Simulation summary

According to DFT (r2SCAN), Pd₄Ru₂Sc₃Zr₃ [I4/mmm] (-1.6% biaxial strain in the (110) plane) has a min. optical phonon freq. at Γ (imag. as negative) of 66.23 cm^-1. According to MACE-MPA-0 (machine-learned potential), BiGaO₄ [Cmmm] (+2.25% shear strain between [100] and [001]) has a min. optical phonon freq. at Γ (imag. as negative) of 115.5 cm^-1. According to PET-OMat-S (machine-learned potential), HfV3Ga2C2 [P3m1] has a min. optical phonon freq. at Γ (imag. as negative) of 81.91 cm^-1. According to DFT (LDA), Mg₂SrF₆ [P3̄1m] has a min. optical phonon freq. at Γ (imag. as negative) of 101.7 cm^-1, a direction-averaged optical dielectric constant of 2.082, a n∞ (orientational average) of 1.443 and an extraordinary minus ordinary refractive index of -0.001.